r²SCAN+rVV10 run on TiN(100) (clean surface), tricarbonyl(trimethylenemethane)ruthenium adsorbed on a full inhibitor layer of butylamine (bound by BuNH2 → C4H10N* + ½ H2; 5.6 per nm²), surface cell area 1.78 nm² (remark: its electronic state is in doubt) finished: shortest O–H distance between the molecule and an inhibitor (O in the molecule, H in the inhibitor) = 2.54 Å, z-position of the precursor Ru relative to the top heavy atom of the undisturbed layer = 3.9 Å, net molecular charge in the adsorbed state (Bader partitioning) = -0.01 e
r²SCAN+rVV10 run on amorphous SiO2 with 4.1 OH per 100 Å² of surface, RuO4 adsorbed on a full inhibitor layer of 1,2,4-triazole (bound by triazole + OH* → C2H2N3* + H2O; 3.4 per nm²), less one molecule per cell,, surface cell area 1.45 nm² (remark: one patch of a glass that a learned potential made; the slab has a lower form) finished: shortest O–H distance between the molecule and an inhibitor (O in the molecule, H in the inhibitor) = 2.18 Å, z-position of the precursor Ru relative to the top heavy atom of the undisturbed layer = -1.6 Å, net molecular charge in the adsorbed state (Bader partitioning) = -0.05 e
r²SCAN+rVV10 run on hydroxylated monoclinic ZrO2(-111), with 4.5 bridging OH per nm², tricarbonyl(trimethylenemethane)ruthenium adsorbed on a full inhibitor layer of 3-hexyne (bound by hexyne + H* → C6H11*; 3.0 per nm²), 1.33 nm² cell finished: shortest O–H distance between the molecule and an inhibitor (O in the molecule, H in the inhibitor) = 2.44 Å, z-position of the precursor Ru relative to the top heavy atom of the undisturbed layer = 2.4 Å, net molecular charge in the adsorbed state (Bader partitioning) = -0.01 e
r²SCAN+rVV10 run on amorphous HfO2 with 6.7 OH per nm², MoO2Cl2 adsorbed on a full inhibitor layer of aniline (bound by aniline + OH* → C6H6N* + H2O; 4.2 per nm²), 1.19 nm² cell (remark: one patch of a glass that a learned potential made) finished: shortest O–H distance between the molecule and an inhibitor (O in the molecule, H in the inhibitor) = 2.20 Å, z-position of the precursor Mo relative to the top heavy atom of the undisturbed layer = -0.7 Å, net molecular charge in the adsorbed state (Bader partitioning) = -0.09 e
r²SCAN+rVV10 run on clean Cu(111) surface, tricarbonyl(trimethylenemethane)ruthenium adsorbed on a full inhibitor layer of butylphosphonic acid (bound by BuPO3H2 → PC4H10O3* + ½ H2; 5.4 per nm²), less one molecule per cell,, surface cell area 1.48 nm² (remark: the reference layer relaxed to a lower form) finished: shortest O–H distance between the molecule and an inhibitor (O in the molecule, H in the inhibitor) = 2.48 Å, z-position of the precursor Ru relative to the top heavy atom of the undisturbed layer = 2.1 Å, net molecular charge in the adsorbed state (Bader partitioning) = -0.01 e
r²SCAN+rVV10 run on clean Mo(110) surface, MoO2Cl2 adsorbed on a full inhibitor layer of butylamine (bound by BuNH2 → C4H10N* + ½ H2; 5.9 per nm²), less one molecule per cell,, surface cell area 1.54 nm² (remark: it binds more strongly between the inhibitors; the adsorbed precursor is ionized, so this holds only at about one per cell) finished: shortest O–H distance between the molecule and an inhibitor (O in the molecule, H in the inhibitor) = 2.37 Å, z-position of the precursor Mo relative to the top heavy atom of the undisturbed layer = 1.0 Å, net molecular charge in the adsorbed state (Bader partitioning) = -0.53 e
r²SCAN+rVV10 run on bare W(110), Mo(CO)6 adsorbed on a full inhibitor layer of pyridine (bound by pyridine → C5H4N* + ½ H2; 4.7 per nm²), less one molecule per cell,, 1.48 nm² cell finished: shortest O–H distance between the molecule and an inhibitor (O in the molecule, H in the inhibitor) = 2.57 Å, z-position of the precursor Mo relative to the top heavy atom of the undisturbed layer = 2.5 Å, net molecular charge in the adsorbed state (Bader partitioning) = -0.07 e
r²SCAN+rVV10 run on amorphous Al2O3 with 7.2 OH per nm², Mo(CO)6 adsorbed on a full inhibitor layer of butyl(dimethylamino)dimethylsilane (bound by SiMe2(nBu)(NMe2) + H* → SiC6H15* + C2H7N; 2.7 per nm²), 1.11 nm² cell (remark: one patch of a glass that a learned potential made; the slab has a lower form) finished: shortest O–H distance between the molecule and an inhibitor (O in the molecule, H in the inhibitor) = 2.51 Å, z-position of the precursor Mo relative to the top heavy atom of the undisturbed layer = 0.9 Å, net molecular charge in the adsorbed state (Bader partitioning) = -0.03 e
r²SCAN+rVV10 run on clean Ru(0001) surface, RuO4 adsorbed on a full inhibitor layer of methanesulfonic acid (bound by MeSO3H → CH3SO3* + ½ H2; 5.7 per nm²), surface cell area 1.57 nm² (remark: the adsorbed precursor is ionized, so this holds only at about one per cell) finished: shortest O–H distance between the molecule and an inhibitor (O in the molecule, H in the inhibitor) = 2.15 Å, z-position of the precursor Ru relative to the top heavy atom of the undisturbed layer = 2.3 Å, net molecular charge in the adsorbed state (Bader partitioning) = -0.78 e